{"formula": "W", "sg": "I4/mmm", "xc": "WC", "density of electronic states g(E) within roughly 0.2 eV on either side of the Fermi level [states/eV per atom]": 0.736, "mean magnitude of the group velocity on the Fermi surface [10⁵ m/s]": 6.961}
{"formula": "PtNi3S6", "sg": "R3", "xc": "r²SCAN", "enthalpy of formation [eV per atom]": -0.4}